{"compound": "TlCaI3", "space_group": "Cmcm, orthorhombic", "method": "HSE06", "calculated band gap Eg [eV]": 4.08}
{"compound": "zinc tin arsenide", "space_group": "P-4m2, tetragonal", "method": "r²SCAN", "E_f [eV/atom]": -0.26, "observed": "ZnSnAs2 (I-42d): formation enthalpy = -58.6 kJ/mol, or -0.152 eV/atom"}